{"formula": "Mo5CuAl2", "sg": "P-4m2", "case": "neutral Cu-on-Al antisite defect (Cu_Al), simulation box of 32 atoms", "xc": "HSEsol", "density of states within about 0.4 eV of the Fermi level [states/eV per atom]": 0.432}
{"formula": "Ta2V3Sn", "sg": "P6_3/mmc", "case": "substitutional Ga on the Sn site (Ga_Sn), with 16.7% gallium", "xc": "HSE", "density of states within about 0.4 eV of the Fermi level [states/eV per atom]": 0.771}
{"formula": "Cu2CoPbSe4", "sg": "Fmm2", "xc": "r²SCAN", "density of states within about 0.4 eV of the Fermi level [states/eV per atom]": 0.404, "spin polarisation near the Fermi level [%]": 22.46, "largest spin moment on one atom [μB]": 2.067}
{"formula": "Ti2TaNbC4", "sg": "I4/mmm", "case": "Si substituting for C (next to 2 Nb, 2 Ta and 2 Ti), 1 in 16", "xc": "r²SCAN", "density of states within about 0.4 eV of the Fermi level [states/eV per atom]": 0.300}
{"formula": "Mg3Y3Pt2Cu", "sg": "P31m", "case": "neutral Mg-on-Y antisite defect (Mg_Y), simulation box of 27 atoms", "xc": "HSE", "density of states within about 0.4 eV of the Fermi level [states/eV per atom]": 0.544}
{"formula": "Ag5Al", "sg": "Cmmm", "case": "neutral Ag vacancy (V_Ag) (site 1 of 3), simulation box of 36 atoms", "xc": "AM05", "remark": "doubtful", "density of states within about 0.4 eV of the Fermi level [states/eV per atom]": 0.305}
{"formula": "post-perovskite calcium iridate", "case": "substitutional Al on the Ir site (Al_Ir), 1 of 6 replaced", "xc": "r²SCAN", "density of states within about 0.4 eV of the Fermi level [states/eV per atom]": 0.465}
{"formula": "LaTiGe3", "sg": "P6_3/mmc", "xc": "HSE", "density of states within about 0.4 eV of the Fermi level [states/eV per atom]": 0.227}
{"formula": "Ca3LaNi8", "sg": "R3m", "case": "neutral Ca vacancy (V_Ca) (next to 3 Ca, 1 La and 12 Ni), simulation box of 36 atoms", "xc": "r²SCAN+rVV10", "density of states within about 0.4 eV of the Fermi level [states/eV per atom]": 0.785}
{"formula": "Cu3Au-type VIr3", "case": "substitutional Na on the vanadium site (Na_V), 1 of 8 replaced", "xc": "GGA-PBEsol", "density of states within about 0.4 eV of the Fermi level [states/eV per atom]": 0.654}
{"formula": "Hf4S3Se3Te2", "sg": "Cm", "case": "substitutional Cl on the Se site (Cl_Se) (site 2 of 3), 1 of 6 replaced", "xc": "OFR2", "density of states within about 0.4 eV of the Fermi level [states/eV per atom]": 0.270}
{"formula": "bcc sodium", "case": "neutral interstitial C (C_i), simulation box of 32 atoms", "xc": "r²SCAN+rVV10", "remark": "doubtful", "density of states within about 0.4 eV of the Fermi level [states/eV per atom]": 0.504}
{"formula": "Ti4C2PSe", "sg": "P-6m2", "case": "substitutional Si on the C site (Si_C), 1 of 8 replaced", "xc": "HSE", "density of states within about 0.4 eV of the Fermi level [states/eV per atom]": 0.316}
{"formula": "MgMnAu2", "sg": "P4/mmm", "xc": "vdW-DF2", "density of states within about 0.4 eV of the Fermi level [states/eV per atom]": 0.486, "spin polarisation near the Fermi level [%]": -36.29, "largest spin moment on one atom [μB]": 3.722}
{"formula": "Lu5Tl3", "sg": "P6_3/mcm", "case": "neutral Lu vacancy (V_Lu) (8-fold site), simulation box of 32 atoms", "xc": "GGA-PBEsol", "density of states within about 0.4 eV of the Fermi level [states/eV per atom]": 1.038}
{"formula": "Rb2NbCl6", "sg": "Fm-3m", "case": "substitutional Ta on the Nb site (Ta_Nb), 1 of 4 replaced", "xc": "r²SCAN", "density of states within about 0.4 eV of the Fermi level [states/eV per atom]": 0.795}
{"formula": "La2MnRh4Ge3", "sg": "P-4m2", "case": "neutral Rh vacancy (site 2 of 3), 30-atom cell", "xc": "GGA-PBEsol", "remark": "not the ground state", "density of states within about 0.4 eV of the Fermi level [states/eV per atom]": 0.667, "spin polarisation near the Fermi level [%]": -6.86, "net spin moment of the cell [μB]": 11.05, "largest spin moment on one atom [μB]": 3.528}
{"formula": "CaCuF5", "sg": "C2/c", "case": "substitutional Y on the Ca site (Y_Ca), 1 of 4 replaced", "xc": "GGA-PBEsol", "remark": "not the ground state; doubtful: the moment doesn't fit the electron count, so bands are partly filled on this k-mesh", "density of states within about 0.4 eV of the Fermi level [states/eV per atom]": 0.236, "spin polarisation near the Fermi level [%]": 17.69, "net spin moment of the cell [μB]": 6.449, "largest spin moment on one atom [μB]": 1.027}
{"formula": "Sr3Rh8B6", "sg": "Fmmm", "case": "neutral Rh vacancy (site 1 of 3), 34-atom cell", "xc": "GGA-PBEsol", "density of states within about 0.4 eV of the Fermi level [states/eV per atom]": 0.295}
{"formula": "HfZr2Ru3", "sg": "P4/mmm", "case": "substitutional Nb on the Hf site (Nb_Hf), 1 of 4 replaced", "xc": "r²SCAN", "density of states within about 0.4 eV of the Fermi level [states/eV per atom]": 0.392}
{"formula": "PdNb2S4Se2", "sg": "C2/m", "case": "substitutional Al on the Pd site (Al_Pd), 1 of 5 replaced", "xc": "rev-vdW-DF2", "density of states within about 0.4 eV of the Fermi level [states/eV per atom]": 0.172}
{"formula": "MgRh3In2", "sg": "P-3m1", "case": "Pb substituting for In, 1 in 12", "xc": "GGA-PBEsol", "density of states within about 0.4 eV of the Fermi level [states/eV per atom]": 0.281}
{"formula": "1T-SiTe2", "sg": "P-3m1", "case": "Ru substituting for Si, 1 in 9", "xc": "OFR2", "density of states within about 0.4 eV of the Fermi level [states/eV per atom]": 0.529}
{"formula": "Ag3Pd2Sn", "sg": "C2", "xc": "TM", "density of states within about 0.4 eV of the Fermi level [states/eV per atom]": 0.360}